CdPd3 [Pm-3m] / HISS / average volume per atom 16.0 A^3/atom